Relaxed structures from a DFT study of interstitial O near the interface of amorphous HfO2 on amorphous InGaZnO4

They can include metastable forms and reference structures, such as a clean host or a free molecule. Learned potentials proposed many of the starting structures, and made any amorphous part.

A periodic cell (Ga40Hf80In40O321Zn40, charge -2), relaxed in HSE06:
521
Lattice="11 11 0 -11 11 0 0 0 26.3517" pbc="T T T"
O -4.926 8.425 0.065
O 6.082 8.42 0.106
O -3.06 12.108 0.055
O 7.925 12.083 0.051
In -9.277 9.317 0.238
In 1.712 9.362 0.274
O 4.369 16.743 0.312
O 4.35 5.778 0.439
O -5.79 11.105 0.468
O 5.214 11.099 0.488
O -7.551 8.296 0.596
Ga 0.889 4.321 0.716
O 3.45 8.35 0.669
Ga 0.851 15.314 0.733
O -0.67 16.562 0.794
In -1.374 2.101 0.908
O -0.563 5.627 0.869
Zn -5.741 13.041 1.022
In -1.357 13.074 0.968
O 0.164 8.005 1.13
Zn 5.237 13.024 1.057
O 0.211 18.943 1.132
O -3.745 5.429 1.55
Zn -4.042 7.462 1.545
O -3.323 9.812 1.485
O 7.679 9.805 1.527
Zn 6.96 7.498 1.612
O -3.816 16.425 1.674
In -6.127 9.568 1.79
O -10.228 10.282 1.845
In -1.316 9.494 1.898
In 4.841 9.637 1.883
O 0.746 10.309 1.911
In -9.075 12.015 1.912
O 0.67 13.765 1.946
O 1.796 16.387 1.942
In -1.277 20.53 1.876
O 0.793 2.811 1.969
O 1.85 5.351 1.989
In 1.919 12.057 2.01
In 3.605 17.605 2.047
Zn -3.719 11.603 2.111
Zn 7.316 11.622 2.085
Ga -1.973 5.497 2.192
In 3.634 6.631 2.211
O -7.33 13.139 2.22
Ga -1.988 16.508 2.178
O -2.252 7.421 2.32
O 3.671 13.137 2.262
O -2.221 18.446 2.279
Ga 0.643 6.759 2.439
O -4.397 13.421 2.427
O 6.681 13.464 2.396
Ga 0.685 17.781 2.506
O -1.701 3.659 2.593
O 9.326 11.846 2.619
O -1.767 14.679 2.643
O -5.663 7.768 2.717
O -1.772 11.884 2.715
Zn 6.206 15.258 2.718
O 5.336 7.79 2.789
O -7.761 10.425 2.795
Zn 3.009 3.78 2.909
O 3.218 10.48 2.916
Zn -4.774 15.244 2.943
O 1.99 7.833 3.035
O 2.057 18.815 3.106
Zn 3.294 14.73 3.241
O 4.659 16.183 3.227
O -5.119 10.807 3.413
O 5.891 10.905 3.412
O 4.524 4.929 3.469
O -0.529 5.921 3.619
Ga -9.303 9.587 3.589
Ga 1.659 9.607 3.568
O -0.547 16.933 3.604
Zn -6.734 11.897 3.714
In 0.155 3.858 3.775
Zn 8.238 13.481 3.844
In 0.116 14.826 3.77
O -0.868 9.263 3.949
Zn 4.278 12.016 3.946
Zn -2.831 13.48 3.891
O -0.641 20.232 3.911
O -9.701 11.537 4.101
O 1.171 11.586 4.169
O -3.36 5.809 4.48
In -1.995 7.532 4.53
O -3.395 16.985 4.53
In -1.896 18.562 4.494
O 2.038 4.005 4.582
In -5.318 6.879 4.588
In -0.869 11.315 4.62
In 10.285 11.328 4.569
O 1.942 15.053 4.598
In 5.733 7.257 4.778
Ga 6.943 10.383 4.814
O 4.484 14.022 4.826
O 7.307 8.631 4.906
Ga -4.218 10.228 4.887
O 3.607 6.858 4.959
O -3.875 8.464 4.985
O -4.231 14.273 5.088
O 3.624 17.637 5.119
O -0.62 2.59 5.179
O 8.346 11.564 5.18
O -0.852 13.635 5.182
O -2.882 11.551 5.275
O 1.821 9.264 5.408
O -8.899 9.357 5.448
O -7.248 12.631 5.409
O 7.314 13.99 5.426
In 3.629 4.881 5.561
In 3.618 15.652 5.777
Ga -3.684 4.708 5.945
O 3.877 11.644 5.864
Ga -3.801 15.853 5.912
In -8.961 11.561 6.12
Zn -5.572 13.115 6.069
Zn 5.473 13.138 6.126
Ga 2.947 8.04 6.18
In 1.856 11.39 6.197
Ga 2.975 18.919 6.201
O -5.317 5.495 6.348
O 5.591 5.68 6.329
O 6.241 11.083 6.347
O -5.055 10.978 6.372
O -1.156 7.429 6.47
O -0.18 10.667 6.55
O -1.105 18.465 6.451
O 0.005 21.709 6.51
O 4.729 8.572 6.571
O -6.332 8.402 6.85
Zn 0.301 8.705 6.798
Zn 0.362 19.763 6.768
Ga -0.314 3.029 6.933
Ga -0.412 14.002 6.938
Ga 7.791 12.072 6.986
Ga -3.313 11.894 7.101
Ga 4.676 10.384 7.174
O 0.076 4.745 7.446
O 1.795 7.389 7.445
O -2.73 15.9 7.419
O -2.704 4.912 7.518
Ga -6.171 10.075 7.529
O 0.007 15.709 7.478
O 1.743 18.403 7.456
O 1.021 1.89 7.632
O 3.291 4.475 7.574
Ga -1.256 6.047 7.631
O 0.925 12.853 7.635
Ga -1.274 17.069 7.585
Zn -5.444 6.884 7.715
Zn 5.435 7.112 7.713
O 2.866 10.308 7.738
O -4.569 13.177 7.721
O -1.772 2.192 7.758
O -7.89 10.701 7.757
O -1.859 13.127 7.765
O 6.435 13.218 7.81
O 3.15 15.424 7.754
Zn 1.744 5.574 8.112
O 8.436 10.697 8.119
O -2.614 10.574 8.173
Zn 1.654 16.601 8.184
In 10.383 11.387 8.44
In -0.67 11.349 8.495
O 7.1 7.369 8.644
O -3.861 7.258 8.749
O 0.461 9.486 8.911
O 5.513 10.409 8.864
In -3.233 14.425 8.902
O 0.552 20.54 8.865
In -3.224 3.406 8.959
In 7.366 9.319 9.146
O -5.314 10.377 9.108
Zn 2.044 2.22 9.19
Ga 4.217 4.527 9.24
O 4.457 6.447 9.243
Zn 2.002 13.243 9.158
In -3.511 9.157 9.327
Ga -8.672 9.963 9.288
O 4.483 17.381 9.292
O -0.8 17.654 9.336
O -0.816 6.629 9.378
Ga 2.268 9.869 9.372
Zn 5.499 12.31 9.43
Ga 4.158 15.485 9.366
Zn -5.529 12.363 9.463
O 3.903 13.62 9.598
O -7.063 13.678 9.58
O -7.41 8.866 10.031
O -4.913 15.504 9.967
O 2.383 5.357 10.146
Ga -0.203 8.278 10.123
O 6.057 15.431 10.093
Ga -0.185 19.338 10.067
O 3.55 8.848 10.173
O 2.357 16.391 10.2
O -8.819 11.436 10.325
O 2.101 11.422 10.302
O 7.164 12.897 10.329
O -3.87 12.969 10.298
O -0.887 0.936 10.414
O -0.983 11.919 10.448
In 6.299 6.641 10.488
In -4.714 6.551 10.573
Ga 3.118 7.078 10.586
O -2.071 14.952 10.622
Ga 3.122 18.114 10.572
O -1.811 20.053 10.562
O -2.039 3.927 10.651
O -1.808 8.995 10.668
Ga -1.428 5.647 10.825
Ga -1.421 16.668 10.783
O 1.37 2.716 10.979
O 6.44 8.823 11.03
O 1.318 13.728 10.954
O 1.309 7.854 11.094
O -4.581 8.733 11.144
Ga -6.133 9.826 11.111
O 1.323 18.895 11.06
Ga 4.844 9.808 11.158
O 5.02 11.618 11.316
O -5.952 11.647 11.352
In 8.348 11.613 11.356
In -2.763 11.655 11.386
Zn -10.344 11.623 11.572
Zn 0.599 11.621 11.561
In -7.599 12.834 11.599
In 3.361 12.787 11.56
O -2.876 17.432 11.586
Ga 1.687 4.372 11.665
O -2.87 6.401 11.661
Zn 6.737 14.294 11.723
Zn -4.208 14.397 11.675
Ga 1.675 15.367 11.674
O -0.033 5.17 11.925
O -6.483 6.705 11.915
O 4.549 6.706 11.867
O -0.06 16.16 11.909
O 3.478 3.894 12.198
O 3.478 14.865 12.161
In -1.187 3.211 12.495
In -1.174 14.219 12.462
In -2.458 19.441 12.483
In -2.478 8.434 12.592
O 0.269 9.95 12.579
O 0.269 20.956 12.568
O -6.836 9.385 12.78
Ga 4.472 5.209 12.888
O 4.244 9.399 12.867
O 7.916 13.131 12.914
O -3.084 13.168 12.902
Ga 4.44 16.175 12.902
Ga 1.015 19.322 12.938
Ga 1.011 8.315 12.965
O -2.985 10.503 13.039
O 8.101 10.489 13.029
O -0.235 1.565 13.222
O -0.228 12.578 13.22
O -4.813 15.514 13.162
O 6.162 15.49 13.189
O -8.364 12.017 13.34
O 2.638 12.016 13.341
O -0.65 18.472 13.324
O -0.649 7.474 13.371
O 1.972 17.702 13.438
O 1.984 6.701 13.454
Zn -5.533 8.211 13.45
O 1.164 3.916 13.615
Zn 5.535 8.264 13.564
O 1.174 14.931 13.6
Zn -3.275 5.78 13.723
Zn -3.256 16.793 13.707
O 7.237 7.632 13.825
O -3.825 7.615 13.874
Zn 10.239 10.712 13.944
O -1.631 4.597 14.007
Zn -0.712 10.728 13.97
O -1.629 15.596 13.991
Hf 0.21 5.718 14.128
Zn -7.756 10.312 14.15
Hf 0.193 16.733 14.113
Zn 3.244 10.327 14.176
Hf 1.423 2.115 14.474
Hf 1.432 13.131 14.467
Hf -3.586 11.97 14.631
Hf 7.417 11.965 14.636
O 4.258 5.527 14.714
O 4.23 16.501 14.725
O 1.813 19.85 14.743
O 1.83 8.854 14.75
O -5.349 13.262 15.096
O 5.653 13.252 15.1
Hf 2.974 7.144 15.266
O -6.31 8.203 15.314
Hf 2.961 18.141 15.251
O 4.713 8.195 15.379
O -2.034 10.891 15.384
O 8.954 10.88 15.403
Hf -5.341 15.242 15.411
Hf 5.654 15.233 15.409
O -10.336 11.315 15.518
O 0.672 11.319 15.517
O -3.671 5.195 15.696
O -4.916 10.834 15.728
O 6.077 10.822 15.733
O -2.559 13.359 15.717
O 8.436 13.354 15.718
O -3.663 16.195 15.67
O 1.645 5.668 15.825
O 1.626 16.672 15.813
O 0.097 2.79 15.947
O -0.801 6.006 15.916
O -8.124 13.611 15.857
O 2.88 13.617 15.856
O 0.109 13.791 15.943
O -0.814 17.015 15.905
O -7.656 10.733 16.055
O 3.334 10.738 16.081
Hf -1.818 4.265 16.199
Hf -1.825 15.273 16.192
Hf -6.477 12.253 16.537
Hf 4.522 12.256 16.544
Hf -0.998 1.151 16.568
Hf -0.995 12.161 16.567
Hf -9.691 9.737 16.712
Hf 1.314 9.741 16.726
Hf -5.167 9.025 16.752
Hf 5.848 9.041 16.808
O 7.515 8.029 16.945
O -3.482 8.054 16.927
O 2.399 7.857 17.141
O -0.195 8.259 17.13
O 2.399 18.856 17.13
O -0.199 19.257 17.129
O -5.609 15.301 17.348
O 5.377 15.281 17.345
Hf 0.599 6.412 17.44
Hf 0.59 17.409 17.432
Hf 1.767 3.351 17.483
Hf 1.763 14.349 17.484
O -0.12 15.342 17.649
O -0.112 4.339 17.656
O -0.507 10.607 17.803
O 10.488 10.6 17.806
O -5.898 7.409 17.904
O -2.689 4.603 17.962
O 5.104 7.422 17.951
O -5.137 12.483 18.042
O 5.858 12.475 18.048
O -2.693 15.619 17.958
Hf -4.246 6.102 18.142
Hf -1.956 8.757 18.13
Hf -1.956 19.748 18.139
Hf -4.25 17.111 18.167
O -1.665 1.959 18.294
O -8.742 10.269 18.348
O -1.662 12.971 18.293
O -7.52 13.282 18.263
O 3.474 13.276 18.268
O 2.251 10.262 18.37
O 2.108 5.149 18.549
O -5.892 9.93 18.492
O 5.098 9.939 18.529
O 7.951 10.387 18.549
O 2.1 16.15 18.541
O -3.028 10.406 18.553
O 1.039 1.992 18.671
O 1.035 12.99 18.672
Hf -7.449 8.509 19.002
Hf 3.548 8.51 19.032
O -2.86 7.179 19.186
Hf -5.77 14.218 19.163
Hf 5.225 14.215 19.158
O -2.868 18.189 19.217
Hf -1.158 3.742 19.296
O -0.395 6.149 19.313
Hf -1.164 14.757 19.297
O -0.411 17.15 19.312
Hf -1.304 11.403 19.639
Hf 9.692 11.388 19.64
O -5.153 5.293 19.69
O 1.681 7.776 19.698
Hf -4.671 11.257 19.734
Hf -8.428 11.846 19.683
Hf 2.564 11.844 19.696
O -5.155 16.297 19.711
O 1.674 18.783 19.683
Hf 6.323 11.259 19.752
O -1.006 8.995 19.953
O -1.012 20.016 19.957
O -4.15 13.522 20.185
O 6.846 13.511 20.18
Hf 1.386 5.769 20.369
O -6.425 12.281 20.365
O 4.567 12.279 20.378
Hf 1.379 16.777 20.36
O -2.349 4.755 20.513
O -2.36 15.76 20.519
O -6.733 7.598 20.637
O -7.982 9.931 20.601
O 3.016 9.934 20.622
O -10.45 11.172 20.609
O 0.545 11.17 20.612
O -1.258 2.169 20.729
O 0.421 4.041 20.724
O 4.268 7.604 20.671
O -1.262 13.183 20.734
O 0.417 15.049 20.723
O -6.822 14.835 20.795
O 4.178 14.832 20.788
Hf -1.728 6.661 20.893
O -2.877 11.178 20.909
O 8.119 11.168 20.911
Hf -1.742 17.655 20.919
Hf 0.803 9.128 21.038
Hf 0.808 20.13 21.027
O -4.99 9.92 21.416
O 6.005 9.926 21.441
O -8.71 13.003 21.383
O 2.282 13.006 21.394
Hf 4.676 5.728 21.599
Hf 4.673 16.729 21.582
Hf -3.465 3.568 21.741
O 0.168 7.031 21.736
O 0.159 18.035 21.729
O -3.049 7.831 21.84
Hf -3.458 14.568 21.759
Hf 0.399 2.231 21.869
Hf 0.391 13.247 21.885
O -3.06 18.823 21.872
O 2.552 5.932 21.978
O 2.547 16.94 21.962
Hf -6.796 9.238 22.235
O -4.48 5.231 22.26
Hf 4.203 9.238 22.265
Hf -6.855 13.339 22.323
Hf 4.14 13.337 22.325
O -4.49 16.226 22.29
Hf -3.075 9.777 22.37
Hf 7.921 9.773 22.384
O 2.091 8.697 22.598
O -0.903 9.553 22.557
O 2.087 19.699 22.585
O -0.91 20.558 22.564
O -2.039 5.611 22.819
O -6.924 11.24 22.828
O -2.064 16.6 22.842
O 4.062 11.243 22.855
O 6.187 13.442 22.897
O -4.816 13.451 22.897
O -5.903 7.399 23.052
O 5.103 7.407 23.09
O -2.225 2.871 23.183
O 4.154 4.293 23.215
O -2.225 13.858 23.207
O 4.157 15.287 23.197
O 0.623 0.816 23.444
Hf 1.554 6.97 23.44
Hf 1.531 17.976 23.432
O 0.438 3.39 23.517
Hf -3.719 6.738 23.538
O 0.61 11.821 23.454
O 0.434 14.398 23.528
Hf -3.76 17.742 23.571
O -2.468 11.114 24.001
O 8.539 11.134 23.992
O -3.744 8.782 24.077
O 7.26 8.796 24.102
Hf -1.282 4.415 24.303
O -7.734 13.102 24.281
O 3.268 13.122 24.303
Hf -1.29 15.416 24.33
Hf -0.585 10.402 24.37
Hf -0.579 21.411 24.369
O -7.002 9.284 24.457
O 3.986 9.292 24.495
Hf 7.394 12.955 24.532
O 0.117 6.022 24.562
O -4.855 11.34 24.583
O 6.143 11.324 24.593
Hf -3.623 12.993 24.558
O 0.088 17.038 24.562
O 2.96 17.36 24.643
O 2.969 6.371 24.69
O -5.064 5.88 24.836
O 5.872 5.871 24.897
O 0.646 8.636 24.899
Hf -6.851 11.246 24.864
Hf 4.147 11.257 24.89
O 0.629 19.636 24.886
Hf 1.227 2.062 24.991
Hf 1.205 13.043 25.019
Hf 4.007 4.398 25.18
O -2.459 6.377 25.198
Hf 3.957 15.343 25.163
O -2.515 17.426 25.223
Hf -6.394 7.429 25.252
Hf 4.582 7.465 25.345
O -2.781 3.625 25.476
O -2.829 14.689 25.465
Hf -0.815 7.28 25.833
O -1.693 9.231 25.85
Hf -3.699 10.04 25.77
Hf 7.291 10.028 25.806
O -5.47 14.12 25.783
O 5.513 14.112 25.803
O -0.168 0.795 25.901
O -0.265 3.336 25.923
O -0.166 11.74 25.925
O -0.299 14.287 25.918
Hf -0.839 18.27 25.86
O -1.677 20.263 25.888
O 2.263 3.705 25.982
O 2.215 14.696 25.983
O -8.595 11.376 26.107
O 2.409 11.396 26.146
Zn -4.186 4.769 26.156
Zn -4.187 15.817 26.245
